First-principles data

bare α-Al2O3(0001), reaction AlMe2(OiPr) → AlMe(OiPr)* + Me* (dissociative adsorption), 1.37 nm² cell
functional: r2SCAN+rVV10
energy of the slab's highest occupied state with respect to vacuum prior to reaction: -6.70 eV
energy of the slab's lowest unoccupied state relative to the vacuum level before reaction: -1.34 eV
Δμ⊥ of the cell (outward), products adsorbed relative to the surface before the step: 0.36 e Å